First-principles data

1. hexagonal-diamond Ge, started as lonsdaleite: WC (remark: doubtful: it includes the strain energy of another functional's geometry) energy relative to the diamond structure 17.78 meV/atom